First-principles data

Compound & Symmetry & Case & Theory & Remark & Seebeck coefficient α for a doping density of 1e+18/cm³ at 600 K [μV/K] & Seebeck coefficient α for a doping density of 1e+19/cm³ at 600 K [μV/K] & Seebeck coefficient α for a doping density of 1e+20/cm³ at 600 K [μV/K] & Seebeck coefficient α for a doping density of 1e+21/cm³ at 600 K [μV/K] \\
\hline
perovskite SrTaO2N & I4/mcm & holes & r²SCAN + spin-orbit coupling & The undoped crystal's own electrons and holes change the coefficient by 10 μV/K or more up to 10¹⁸ per cm³ at 900 K, and the second set's often at heavier doping and lower temperature too. Those values hang on the gap, and on giving electrons and holes the same relaxation time. r2SCAN usually makes a gap too narrow. HSE06 gives these bands a gap of 1.94 eV & 602 & 406 & 224 & 91 \\
Zr$_2$NiRuBi$_2$ & I-42d & electrons as charge carriers & HSE06 + spin-orbit coupling & - & -567 & -386 & -199 & -66 \\
SrCu$_2$F$_8$ & I422 & electrons as charge carriers & r²SCAN + spin-orbit coupling & The electrons are so heavy that they may hop rather than move in bands, which the calculation assumes & -816 & -618 & -419 & -221 \\
K$_3$Sb$_2$(NO$_3$)$_2$F$_7$ & C2/m & free holes & HSE06 + spin-orbit coupling & The holes are so heavy that they may hop rather than move in bands, which the calculation assumes & 764 & 566 & 367 & 164 \\